crystal	case	method	remark	E_LUMO of the reacted slab vs. vacuum (any gas-phase product removed) [eV]
(001)-oriented silicon with a chemisorbed hydrogen adlayer (2×1 reconstruction)	reaction SiH3CH3(g) + H* → SiH2CH3* + H2(g) (exchange with a surface group; the two bonds swap partners) at a surface Si atom, 2.36 nm² cell	r2SCAN+rVV10	its k-points omit Γ, so the gap may be too wide	-3.34